Computed values

an As vacancy near the interface of Al2O3 on In-terminated InAs(001), 2.0 Å into the InAs from interface 1, the upper cation-terminated (001) face of InAs against Al2O3, at a site bonded to 4 In
functional: HISS
remark: one site in one model; shallow levels aren't counted; a nearby site is lower; a lower state of another sort isn't counted; includes a wider rearrangement of the stack; the defect moves or rebonds away from this site
equilibrium charge state with E_F = E_VBM of InAs: 3 e
stable charge q at the InAs conduction-band edge Fermi level position: 1 e